DFT results

| Compound | Symmetry | expt. | Method | Remark | Result |
|---|---|---|---|---|---|
| BiRuO5 | P1 | - | DFT-r2SCAN | - | ΔEf -0.90 eV per atom |
| rock-salt ScS | Fm-3m | density 3.66 g/cm³ (x-ray) | r²SCAN+rVV10 | - | calculated density 3.65 g/cm3; energy above the convex hull of competing phases 14 meV atom⁻¹; crystal binding energy relative to isolated atoms 5.78 eV per atom; total density of states (TDOS) at EF 0.50 per eV per atom |
| Ti2CN (110) | #123 | - | RPA, on RPBE's structures | - | ΔE_ads of CO at the RPA level -0.06 eV |
| CsIr2In9 | #191 | - | r²SCAN+rVV10 | - | calculated density 8.61 g/cm3; energy above the convex hull of competing phases -42 meV atom⁻¹; crystal binding energy relative to isolated atoms 3.63 eV per atom; total density of states (TDOS) at EF 0.15 per eV per atom |
| Sr2NdTaO6 | #14 | - | DFT-r2SCAN | 4f moments left out | magnetic moment 0.00 Bohr magnetons per atom |
| Hf2TiC2 | #12 | - | DFT-r2SCAN | - | rigidity modulus 132 GPa; Young's modulus 321 GPa |
| Ca15Cu16MgO32 | #139 | - | r²SCAN+U | - | volume per atom 11.6 Å^3/atom |
| TiTaSe4 | #10 | - | optB86b-vdW | - | volume per atom 21.8 Å^3/atom |
| Mn4FeGa | #65 | - | DFT-r2SCAN | - | ΔEf -0.11 eV per atom |
| Bi5TiNbWO15 | #5 | - | DFT-HSE06 | - | theoretical minimum direct band gap 3.20 eV; theoretical SOC-corrected band gap 3.01 eV |
| ZrMoO5 | C2/c | - | DFT-r2SCAN | - | magnetic moment 0.00 Bohr magnetons per atom |
| SrGeSe2 | #26 | - | r²SCAN+rVV10 | - | magnetic moment 0.00 Bohr magnetons per atom |